Task: estimate the GGA-PBEsol result for hexagonal CaPtAl (P6̄2m).
Answer: lowest zone-center optical phonon frequency (negative if imaginary) 76.73 cm^-1, ρ_ab (phonon-limited, 300 K) 21.51 uOhm cm, c-axis resistivity due to electron-phonon scattering at 300 K 29.53 uOhm cm, λ 0.300 and electron mean free path at 300 K 9.007 nm

Q: What does BEEF-vdW give for tetragonal Co₄Al₃Ge (P4/mmm)?
A: The lowest zone-center optical phonon frequency (negative if imaginary) is 94.18 cm^-1.

Task: estimate the GGA-PBEsol result for AgCu2SbO4 (I-42m).
Answer: lowest zone-center optical phonon frequency (negative if imaginary) -75.41 cm^-1

Q: What does HSE06 hybrid DFT give for delafossite PdCoO2 (R-3m)?
A: The lowest zone-center optical phonon frequency (negative if imaginary) is 172.0 cm^-1.

Task: estimate the rVV10 result for monoclinic Au₂P₂Se₃O (Cm).
Answer: lowest zone-center optical phonon frequency (negative if imaginary) 46.61 cm^-1

Task: estimate the MACE-MPA-0 (machine-learned potential) result for orthorhombic TaMo₂Mn (Immm).
Answer: lowest zone-center optical phonon frequency (negative if imaginary) 130.8 cm^-1

Task: estimate the AM05 result for L21 TaNi₂Al.
Answer: lowest zone-center optical phonon frequency (negative if imaginary) 130.4 cm^-1

Q: What does GGA-PBEsol give for rhombohedral ordered Sr₀.₅Ca₀.₅S (R3̄m)?
A: The lowest zone-center optical phonon frequency (negative if imaginary) is 131.0 cm^-1, the one-third of the trace of the high-frequency dielectric tensor is 5.051, the average linear thermal expansion coefficient at 300 K is 13.31 10⁻⁶/K, the linear thermal expansion coefficient perpendicular to the c axis at 300 K is 13.57 10⁻⁶/K, the α_c at 300 K is 12.79 10⁻⁶/K and the Grüneisen parameter at 300 K is 1.440.

Task: estimate the GAM result for monoclinic NiP2 (C2/c) (+3% biaxial strain in the (010) plane).
Answer: lowest zone-center optical phonon frequency (negative if imaginary) 127.4 cm^-1

Q: What does r2SCAN meta-GGA give for orthorhombic BaCu₂HfS₄ (I222)?
A: The lowest zone-center optical phonon frequency (negative if imaginary) is 28.85 cm^-1, the one-third of the trace of the high-frequency dielectric tensor is 5.890 and the polarization-averaged long-wavelength refractive index is 2.427.

Q: What does r2SCAN meta-GGA give for L12 CrPt3 (Pm-3m) (+0.75% biaxial strain in the (110) plane)?
A: The lowest zone-center optical phonon frequency (negative if imaginary) is 115.1 cm^-1.

Task: estimate the r2SCAN meta-GGA result for chalcopyrite CuInSe₂ (biaxial ε_∥ = +1.6%, (110) plane).
Answer: lowest zone-center optical phonon frequency (negative if imaginary) 59.10 cm^-1

Q: What does GGA-PBEsol give for tetragonal ScRuGa₅ (P4/mmm)?
A: The lowest zone-center optical phonon frequency (negative if imaginary) is 92.61 cm^-1.

Q: What does PET-OMat-S (machine-learned potential) give for cubic Ru₂AlSi (Fm3̄m) (under uniaxial strain of +0.5% in the [110] direction)?
A: The lowest zone-center optical phonon frequency (negative if imaginary) is 184.1 cm^-1.

Q: What does MACE-MPA-0 (machine-learned potential) give for tetragonal FeCo₄Ge₃ (P4/mmm)?
A: The lowest zone-center optical phonon frequency (negative if imaginary) is 65.16 cm^-1.

Q: What does r2SCAN meta-GGA give for trigonal InGa₂AlP₄ (P3m1) (using the InGa₂AlAs₄ cell parameters)?
A: The lowest zone-center optical phonon frequency (negative if imaginary) is 57.92 cm^-1.